At the CCSD(T)//ωB97X-D3(BJ) level, In(C2H5)2F + Zn(C2H5)2 → In(C2H5)3 + Zn(C2H5)F (gas-phase ligand exchange) (remark: not checked against measurements) shows a ΔrH(298 K) of 9.7 kJ mol⁻¹.
At the ωB97M-V//ωB97X-D3(BJ) level, the gas-phase ligand exchange Mo(N(CH3)2)4 + SiH2I2 → Mo(N(CH3)2)3I + SiH2IN(CH3)2 (remark: not checked against measurements) shows a ΔrH(298 K) of -68.9 kJ mol⁻¹, a Gibbs free energy of the products relative to the reactants at 100 °C and 1 bar of -76.9 kJ mol⁻¹, a Gibbs free energy of the products relative to the reactants at 200 °C and 1 bar of -78.7 kJ mol⁻¹, a Gibbs free energy of the products relative to the reactants at 300 °C and 1 bar of -80.4 kJ mol⁻¹ and a Gibbs free energy of the products relative to the reactants at 400 °C and 1 bar of -82.0 kJ mol⁻¹.
At the ωB97M-V//ωB97X-D3(BJ) level, the gas-phase oxidative addition of SiH2Cl2 to IrCl(CO)3 to form IrH(SiHCl2)Cl(CO)3 (remark: this method missed its lab check on transition metals' reaction enthalpies) shows a ΔrH(298 K) of -82.1 kJ mol⁻¹, a Gibbs free energy of the products relative to the reactants at 100 °C and 1 bar of -16.3 kJ mol⁻¹, a Gibbs free energy of the products relative to the reactants at 200 °C and 1 bar of 2.3 kJ mol⁻¹, a Gibbs free energy of the products relative to the reactants at 300 °C and 1 bar of 20.7 kJ mol⁻¹ and a Gibbs free energy of the products relative to the reactants at 400 °C and 1 bar of 39.1 kJ mol⁻¹.
According to PW6B95-D3(BJ)//ωB97X-D3(BJ), the gas-phase protolysis TaHCp2Cl2 + HCl → TaCp2Cl3 + H2 (remark: the same calculation in ωB97M-V missed its lab check on transition metals' reaction enthalpies) has a ΔrH(298 K) of -47.2 kJ mol⁻¹.
At the ωB97M-V//ωB97X-D3(BJ) level, the gas-phase protolysis TaCp(CO)4 + CH3OH → Ta(CH3O)(CO)4 + CpH (remark: this method missed its lab check on transition metals' reaction enthalpies) shows a ΔrH(298 K) of 115.7 kJ mol⁻¹, a Gibbs free energy of the products relative to the reactants at 100 °C and 1 bar of 110.8 kJ mol⁻¹, a Gibbs free energy of the products relative to the reactants at 200 °C and 1 bar of 109.6 kJ mol⁻¹, a Gibbs free energy of the products relative to the reactants at 300 °C and 1 bar of 108.5 kJ mol⁻¹ and a Gibbs free energy of the products relative to the reactants at 400 °C and 1 bar of 107.5 kJ mol⁻¹.
According to ωB97M-V//ωB97X-D3(BJ), the gas-phase ligand exchange Ru(EtCp)(dmpd) + AlCl3 → Ru(EtCp)Cl + Al(dmpd)Cl2 (dmpd: 2,4-dimethylpentadienyl) (remark: not checked against measurements) has a ΔrH(298 K) of 169.8 kJ mol⁻¹, a Gibbs free energy of the products relative to the reactants at 100 °C and 1 bar of 151.1 kJ mol⁻¹, a Gibbs free energy of the products relative to the reactants at 200 °C and 1 bar of 147.3 kJ mol⁻¹, a Gibbs free energy of the products relative to the reactants at 300 °C and 1 bar of 143.7 kJ mol⁻¹ and a Gibbs free energy of the products relative to the reactants at 400 °C and 1 bar of 140.3 kJ mol⁻¹.
At the r2SCAN-D4//ωB97X-D3(BJ) level, the gas-phase oxidative addition Ru(CH2CHCHCH2)(CO)2 + CH3OH → RuH(CH2CHCHCH2)(CH3O)(CO)2 (remark: the same calculation in ωB97M-V missed its lab check on transition metals' reaction enthalpies; a species has a lower, rearranged form) shows a ΔrH(298 K) of -9.4 kJ mol⁻¹.
At the PW6B95-D3(BJ)//ωB97X-D3(BJ) level, VOCl3 + Al(C2H5)3 → VO(C2H5)Cl2 + Al(C2H5)2Cl (gas-phase ligand exchange) (remark: not checked against measurements) shows a ΔrH(298 K) of -73.0 kJ mol⁻¹.